| crystal | space group | theory | theoretical E_gap [eV] |
|---|---|---|---|
| TaNb₂AsSb₂ | Imm2, no. 44 | SG4 | 0.0 |